Calculated properties

Formula, Space group, Case, Method, Result
Hg₂PBr, "R3m, No. 160", -, GGA-PBE, electronic density of states near the Fermi level (within about 0.2 eV) 0.129 states/eV per atom
Co-Fe compound CoFe, -, "(001)-oriented film, about 8 Å thick ({110} on the underlying cubic axes), with Ru for the outermost Fe", GGA-PBE, electronic density of states near the Fermi level (within about 0.2 eV) 1.025 states/eV per atom; spin polarisation in the vicinity of the Fermi level -34.73 %; maximum local spin moment 2.714 μB
CoNiI4, C2/m, "sheet, 1 layer", rev-vdW-DF2, electronic density of states near the Fermi level (within about 0.2 eV) 0.625 states/eV per atom; spin polarisation in the vicinity of the Fermi level 40.23 %; maximum local spin moment 1.145 μB
Ir-Cu-Al compound IrCuAl₂, "Cmme, No. 67", -, rev-vdW-DF2, electronic density of states near the Fermi level (within about 0.2 eV) 0.084 states/eV per atom